DFT results

| Formula | Symmetry | Case | Functional | Remark | Result | experiment |
|---|---|---|---|---|---|---|
| Sb4S3SeTe2 | R3m | - | rVV10 | - | calculated smallest valence-to-conduction band gap at the same k-point 0.294 eV | - |
| MgZnPb2As4 | I-4 | - | WC | - | ΔHf -0.05 eV per atom | - |
| potassium barium magnesium phosphide (K2BaMgP2) | P-4m2 | - | LDA | doubtful: it includes the strain energy of another functional's geometry | ΔHf -0.53 eV per atom | - |
| C2F6S | P21/m | at 1 GPa | LDA | - | volume 11.7 Å^3/atom | - |
| Al7As5Sb2 | R3m | at 6 GPa | HISS | - | volume 22.7 Å^3/atom | - |
| cesium scandium cadmium bromide (CsScCdBr6) | P312 | - | DD-r2SCANH | - | calculated Eg 6.00 eV | - |
| Lu-Ti-Al compound LuTiAl6 | P-6m2 | - | r2SCAN+D3(BJ) | - | volume 16.5 Å^3/atom | - |
| Ga4Si3GeTe4 | Cm | - | rVV10 | - | volume 27.9 Å^3/atom | - |
| tin germanide (SnGe) | C2/m | at 2 GPa | HSEsol | doubtful | calculated smallest valence-to-conduction band gap at the same k-point 0.323 eV | - |
| strontium copper telluride (SrCu2Te2) | P-3m1 | - | MS2 | - | calculated smallest valence-to-conduction band gap at the same k-point 0.884 eV | - |
| chromium oxide (CrO2) | Fm-3m | on the lattice of WO2 | PBEsol | - | magnetic moment 0.67 μ_B/atom | unstrained CrO2 (P42/mnm): saturation moment per atom = 0.677 μB |
| Cs2RbPF6 | Fm-3m | - | HSE12s+SOC | - | K0 33 GPa | - |
| Pb4Cd2Se3S3 | C2 | - | SevenNet-0 (machine-learned potential) | doubtful: the cell and its end members may not have kept one structure | ΔH_mix relative to Pb2CdS3 (Immm) and Pb2CdSe3 (Immm) 5.234 meV atom⁻¹ | - |
| KHClI | Pm | - | PBEsol | doubtful | unit cell dimension a 4.835 Å; unit-cell parameter c 6.618 Å | - |
| CsZn2BO3Cl2 | R32 | -1.5% biaxial strain in the (0001) plane | r2SCAN | - | calculated Eg 4.33 eV | - |
| cesium rubidium potassium arsenide (CsRb3K2As2) | P3m1 | - | BEEF-vdW | - | density of states N(E) averaged over approximately EF ± 0.2 eV 0.847 states/eV per atom | - |
| yttrium scandium indium nitride (YScIn2N4) | P4mm | +2% biaxial strain in the (001) plane | HISS | - | calculated smallest valence-to-conduction band gap at the same k-point 2.361 eV; ΔE vs. the undeformed cell 9.266 meV atom⁻¹; mean in-plane stress σ∥ (positive = tensile) 5.637 GPa | - |
| YMn2In | R3m | - | PBEsol | doubtful | density 6.732 g/cm³; average nearest-neighbor distance 2.594 Å; unit cell dimension a 4.051 Å; unit-cell parameter c 16.33 Å; average of the 6 shortest interatomic distances from the In site 2.717 Å | - |
| indium gallium aluminum phosphide (InGaAlP3) | Imm2 | - | GFN1-xTB (tight binding) | - | lowest zone-center optical phonon frequency (negative if imaginary) 66.52 cm^-1 | - |
| Al5InAs6 | P-31m | -1% uniaxial strain along [1-100] | r2SCAN | - | unit cell dimension a 6.546 Å; unit-cell parameter c 6.075 Å; density 5.112 g/cm³; average nearest-neighbor distance 2.630 Å; shortest Al–neighbor distance in the first coordination shell 2.600 Å; longest Al bond length in the first coordination shell 2.711 Å | - |
| Mg-La-Ag compound Mg4LaAg | P4/mmm | - | PBEsol | - | volume 23.0 Å^3/atom | - |
| In2Ga4N3Sb3 | P3m1 | - | r2SCAN+SOC | - | volume 20.9 Å^3/atom | - |
| Ta2CO | P3m1 | on the lattice of Ta2CN | AM05 | - | density of states N(E) averaged over approximately EF ± 0.2 eV 0.171 states/eV per atom; Fermi velocity averaged over the Fermi surface 3.676 10⁵ m/s | - |
| barium lanthanum tantalum oxide (Ba2LaTaO6) | R-3 | - | r2SCAN | - | calculated Eg 4.21 eV | - |